First-principles data

r2SCAN run on Ba3SiO5 (space group I4/mcm), Ca substituting for Ba (10-fold site), 1 in 12 (remark: doubtful: the result may have an error that comes from the set-up or the analysis) finished: ⟨d_NN⟩ (dopant site, 10-fold coordination) = 2.940 Å
r2SCAN run on TlSe-type InGaTe2, point defect Co_{In}, on 1 of 8 sublattice sites (remark: doubtful: the cell's symmetry or starting geometry may have kept it from a lower structure) finished: ⟨d_NN⟩ (dopant site, 10-fold coordination) = 3.397 Å